compound, space group, theory, result
Cs₂TlTeSe, P2₁/m, r2SCAN+rVV10, nearest-neighbour bond length d(Tl–Se) 2.69 Å; nearest-neighbour bond length d(Tl–Te) 3.10 Å; nearest-neighbour bond length d(Cs–Se) 3.50 Å
MgAu2Zn, P4/mmm, r2SCAN, nearest-neighbour bond length d(Au–Zn) 2.74 Å; nearest-neighbour bond length d(Mg–Au) 2.82 Å
Ba5P2, C2/c, r2SCAN+rVV10, nearest-neighbour bond length d(Ba–P) 3.22 Å
LaAgAl₂, Cmcm, r2SCAN, nearest-neighbour bond length d(Ag–Al) 2.57 Å; nearest-neighbour bond length d(La–Ag) 3.40 Å
Cs2Be3Se4, Ibam, r2SCAN, nearest-neighbour bond length d(Be–Se) 2.27 Å; nearest-neighbour bond length d(Cs–Se) 3.62 Å
Pt₂GaSi, P2₁/m, r2SCAN, nearest-neighbour bond length d(Pt–Si) 2.41 Å; nearest-neighbour bond length d(Pt–Ga) 2.54 Å
D022 NbNi₃, -, r2SCAN, nearest-neighbour bond length d(Nb–Ni) 2.55 Å; first-neighbor distance r(Ni–Ni) 2.55 Å
LaPdPt₂Si₂, P-3m1, r2SCAN, nearest-neighbour bond length d(Pt–Si) 2.44 Å; nearest-neighbour bond length d(Pd–Si) 2.72 Å; nearest-neighbour bond length d(La–Pt) 3.23 Å
CsRbTl₂Te₂, P-3m1, r2SCAN+rVV10, nearest-neighbour bond length d(Tl–Te) 3.33 Å; nearest-neighbour bond length d(Rb–Tl) 3.74 Å; nearest-neighbour bond length d(Cs–Rb) 3.93 Å
ordered Ba₀.₈Ca₀.₂Zn, P4/mmm, r2SCAN, first-neighbor distance r(Zn–Zn) 2.84 Å; nearest-neighbour bond length d(Ca–Zn) 3.17 Å; nearest-neighbour bond length d(Ba–Zn) 3.51 Å
BaRhPdSn₂, P4/nmm, r2SCAN, nearest-neighbour bond length d(Rh–Sn) 2.65 Å; nearest-neighbour bond length d(Pd–Sn) 2.74 Å; nearest-neighbour bond length d(Ba–Pd) 3.53 Å
CaRhGa₃, I4mm, r2SCAN, nearest-neighbour bond length d(Rh–Ga) 2.42 Å; nearest-neighbour bond length d(Ca–Ga) 3.17 Å